[DFT (r2SCAN)] amorphous InGaZnO4 of low density (5.24 g/cm³), O atom (bonded to 1 In and 2 Ga; 2.93 Å from the defect) at an O vacancy holding one H (charge +1; as H on metal; the missing O was bonded to 2 In and 1 Ga; nearest metals Ga at 1.8 Å, In at 2.3 Å, In at 2.4 Å, Ga at 3.3 Å and In at 3.4 Å) (remark: such values missed their lab check; a learned potential made the glass): ¹⁷O quadrupolar coupling constant C_Q = 4.55 MHz, quadrupole asymmetry parameter η = 0.88
[DFT (r2SCAN)] amorphous In-Ga-Zn oxide (In:Ga:Zn = 2:2:1), O atom (bonded to 2 In and 2 Zn; 3.88 Å from the defect) at interstitial H (charge -1; as H on metal; nearest metals In at 1.8 Å, In at 1.9 Å, Ga at 2.7 Å, Ga at 3.2 Å and In at 3.4 Å) (remark: such values missed their lab check; a learned potential made the glass; usually not the lowest form at this charge): ¹⁷O quadrupolar coupling constant C_Q = 1.58 MHz, quadrupole asymmetry parameter η = 0.40